Zr3MnO (space group Pm-3m), -3% uniaxial strain along [110]
functional: r²SCAN+SOC
density of states within about 0.2 eV of the Fermi energy: 0.684 states/eV per atom
largest atomic spin magnetic moment: 3.865 Bohr magnetons
max. abs. orbital moment on a single atom: 0.010 Bohr magnetons

MgYSiGe2 (space group P3m1)
functional: DFT-PBEsol
density of states within about 0.2 eV of the Fermi energy: 0.331 states/eV per atom
ħω_p (directional average): 4.211 eV
Drude ħω_p (ab-plane component): 5.083 eV
orientationally averaged ρλ figure of merit: 20.82 10⁻¹⁶ Ω m²
resistivity–mean free path product in the basal plane: 14.37 10⁻¹⁶ Ω m²

rhombohedral Y₂SSe₂ (space group R-3m)
functional: DD-RSH-CAM
calculated band gap: 2.86 eV

monoclinic Na₂Te₅ (space group C2/m)
functional: DFT-HSE06
volume per atom: 34.0 A^3/atom

tetragonal K₂GeCl₆ (space group I4/m)
functional: r²SCAN+D3(BJ)-ATM
formation energy: -1.66 eV/atom

LiIBr2 (space group P63/mmc), -2% uniaxial strain along [1-100]
functional: DFT-r2SCAN
remark: without LO-TO splitting
highest-frequency Γ mode without LO–TO splitting: 262 cm^-1

orthorhombic SrCuInS₃ (space group Cmcm)
functional: M05-2X
calculated minimum direct energy gap: 4.332 eV

tetragonal KGaTe₂ (space group I4/mcm)
functional: PET-MAD-S 1.6 (machine-learned potential)
bulk modulus B: 21 GPa